Computed values

Calculations on the reaction CH3O3S* + H* → MeSO3H at a full inhibitor layer of methanesulfonic acid (bound by MeSO3H + OH* → CH3SO3* + H2O; 0.7 per nm²) on SiOCH model surface of methylated a-SiO2 (2.8 Si-CH3/nm², 1.4 OH/nm²) (1.45 nm² of surface per supercell) with ωB97M-V//r2SCAN+rVV10 (remark: r2SCAN+rVV10 missed its lab check on layers' densities and losses; a lower path may exist; one patch of a glass that a learned potential made; the products lie above the transition state; the saddle may be that of another motion; the slab may have a lower form) yield an Ea of 1.06 eV.
With RPBE//r2SCAN+rVV10, we obtain for the reaction Cl* + H* → HCl(g) (recombinative desorption; both atoms leave one Si atom) with both atoms from the first of two neighbouring top atoms that aren't dimerised (SiH-Cl and SiH-H) on otherwise H-terminated Si(001)-(2×1) (slab model with a 2.36 nm² lateral cell) (remark: r2SCAN+rVV10 missed its lab check on barriers) an Ea of 2.32 eV and an activation energy of the reverse reaction starting from the adsorbed products of 0.50 eV.